DFT results

## tetragonal AgGaGeO4 (I-4)
DFT-PBEsol results
static permittivity: 8.2

## monoclinic Cs2SrPb2Se4 (C2/m), -0.5% (001) biaxial strain
DFT-PBEsol results
remark: doubtful
static permittivity: 12.2

## orthorhombic LiZrNO (Pmmn)
DFT-r2SCAN results
static permittivity: 38.1

## KClF6 (R-3)
DFT-PBEsol results
static permittivity: 13.4

## orthorhombic B3As2Sb (Imm2), -2.4% (010) biaxial strain
DFT-PBEsol results
remark: doubtful
static permittivity: 10.8

## monoclinic LaCN2I (P21/m)
DFT-r2SCAN results
static permittivity: 15.6

## monoclinic Be3ZnSe3Te (Pm)
DFT-PBEsol results
static permittivity: 8.9

## monoclinic Ca2SnF8 (C2/m), under +0.75% shear between [010] and [001]
DFT-r2SCAN results
static permittivity: 7.1

## tetragonal SrGa2Se4 (I422)
r2SCAN+D4 results
static permittivity: 10.5

## cubic CdSiF6 (Fm-3m)
r2SCAN+D4 results
static permittivity: 4.4

## cubic SrSnO3 (Pm-3m), at a pressure of 10 GPa
DFT-r2SCAN results
static permittivity: 26.4
experimental value: SrSnO3 (Pnma) at ambient pressure: static permittivity = 12 (ceramic)

## rhombohedral RbMgN3O6 (R3)
DFT-r2SCAN results
static permittivity: 6.7

## hexagonal KAlO2 (P63/mmc)
DFT-r2SCAN results
static permittivity: 9.0

## BaSr4N2Te2 (C2/m)
DFT-r2SCAN results
remark: doubtful
static permittivity: 16.8

## orthorhombic RbAuO2 (Cmcm)
DFT-PBEsol results
static permittivity: 6.2

## cubic NaSrAs (F-43m)
DFT-PBEsol results
remark: doubtful
static permittivity: 10.3

## cubic Cs2SiH6 (Fm-3m)
DFT-PBEsol results
static permittivity: 6.4

## triclinic Li2MgPbSe3S (P1)
DFT-PBEsol results
remark: doubtful
static permittivity: 10.0

## tetragonal zircon BiVO4 (I41/amd), +0.8% (001) biaxial strain
DFT-PBEsol results
static permittivity: 44.2
experimental value: unstrained BiVO4 (C2/c): static permittivity = 68 (ceramic, microwave frequency)

## orthorhombic ordered In0.75Al0.25P0.75As0.25 (Amm2)
DFT-r2SCAN results
static permittivity: 12.1

## orthorhombic Hf2N2Se (Immm)
DFT-PBEsol results
static permittivity: 26.1

## monoclinic ordered Sr2SeBr0.5Cl1.5 (Cm), at the lattice parameters of Sr4Te2BrCl3
DFT-PBEsol results
static permittivity: 12.0

## monoclinic KLiSnS2 (C2/m)
DFT-r2SCAN results
static permittivity: 8.9

## rhombohedral Li4CdN2 (R-3m)
DFT-PBEsol results
static permittivity: 11.1